Computed values

DFT-PBEsol predicts that ordered CuIn0.5Al1.5 [No. 42] has a lattice constant a of 4.963 Å, a lattice constant b of 8.764 Å, a lattice constant c of 8.667 Å, a density of 5.689 g/cm³, a mean distance to the nearest neighbour of 2.566 Å and a shortest distance between two atoms of 2.481 Å.
DFT-PBEsol gives Sr2BaO3 [No. 164] a lattice constant a of 3.715 Å, a lattice constant c of 9.144 Å, a density of 5.478 g/cm³, a mean distance to the nearest neighbour of 2.612 Å and a shortest distance between two atoms of 2.593 Å.